Simulation summary

- LaNiPt4 (Cmmm): DFT-PBE ΔEf -0.7 eV per atom
- Hf2InN3 (Immm): DFT-PBEsol ΔEf -1.1 eV per atom
- AsGaP2Se6 (R3), isolated sheet, 1L: PBE+rVV10L (remark: doubtful: it includes the strain energy of another functional's geometry) ΔEf 0.0 eV per atom
- GaPTa (P-62m): PET-OMat-S (machine-learned potential) ΔEf -0.2 eV per atom
- WS2 (tungsten disulphide) (P63/mmc), isolated sheet, 1L: PBE+D3(BJ) ΔEf -0.9 eV per atom
- Mo2SSe3 (Pmn21), sheet, 1 layer: DFT (LDA) (remark: doubtful: it includes the strain energy of another functional's geometry) ΔEf -0.8 eV per atom
- InGaSSe (R3m): PBEsol+D3(BJ) ΔEf -0.5 eV per atom
- ordered Si0.5Ge0.25Sn0.25 (R3m): DFT-PBEsol (remark: doubtful: it includes the strain energy of another functional's geometry) ΔEf 0.1 eV per atom
- PtSi2Zr (Pmc21): DFT-PBE (remark: doubtful: it includes the strain energy of another functional's geometry) ΔEf -0.6 eV per atom
- Nb3VO8 (C222): DFT-PBE ΔEf -2.4 eV per atom
- BrClTi (P4/nmm): DFT-PBE ΔEf -1.0 eV per atom
- O4SiW (Cmmm): DFT-r2SCAN ΔEf -2.4 eV per atom
- In6S3Se2Te (Cm), isolated sheet, 1L: r²SCAN+D3(BJ) (remark: doubtful: it includes the strain energy of another functional's geometry) ΔEf -0.6 eV per atom
- Pb3Sn (C2/m): DFT-r2SCAN (remark: doubtful: it includes the strain energy of another functional's geometry) ΔEf 0.1 eV per atom
- CoFeSi4 (C2/m): WC (remark: doubtful: it includes the strain energy of another functional's geometry) ΔEf -0.4 eV per atom
- Ge2SbV (R3m): PET-MAD-S 1.6 (machine-learned potential) ΔEf 0.3 eV per atom
- KLaO6SnZr (I4/mmm): r²SCAN+D3(BJ)-ATM ΔEf -3.0 eV per atom
- Ba2Hf2O9SrTi (Cmmm): DFT-PBEsol ΔEf -3.4 eV per atom
- ordered GaTe0.5Se0.5 (Cm), isolated sheet, 1L: PET-OMat-S (machine-learned potential) (remark: doubtful: it includes the strain energy of another functional's geometry) ΔEf -0.4 eV per atom
- SiGe2N4 (Imma): MS2 (remark: doubtful: it includes the strain energy of another functional's geometry) ΔEf -0.4 eV per atom
- C5Hf2Mo2Nb2 (Cm): SevenNet-0 (machine-learned potential) ΔEf -0.6 eV per atom
- Br2CsI2K3 (I4/mmm): PBEsol+D3(BJ) ΔEf -1.9 eV per atom
- L10 CuNi: DFT-r2SCAN ΔEf 0.1 eV per atom
- C4PbSi3 (P3m1): PET-OMat-S (machine-learned potential) ΔEf 0.4 eV per atom
- Co3GeSi2Ti3 (P-6): MACE-MPA-0 (machine-learned potential) ΔEf -0.7 eV per atom
- BrMoP (R3m): PBE+D3(BJ) ΔEf -0.3 eV per atom
- GeN4Si2 (P21/m): PET-OMAD-S (machine-learned potential) ΔEf -0.9 eV per atom
- O12P3Sr5 (P-1): DFT-PBEsol (remark: doubtful) ΔEf -2.5 eV per atom
- Ta2NbW5C2N6 (I4mm): DFT (LDA) ΔEf -0.6 eV per atom
- SnGeSSe3 (Cm), sheet, 1 layer: revPBE+D3(BJ) (remark: doubtful: it includes the strain energy of another functional's geometry) ΔEf -0.2 eV per atom
- ordered CuSe0.5S1.5 (Pm): PET-OMAD-S (machine-learned potential) ΔEf -0.2 eV per atom
- C2HfN3Nb2Ti2 (Imm2): PET-OMat-S (machine-learned potential) ΔEf -1.2 eV per atom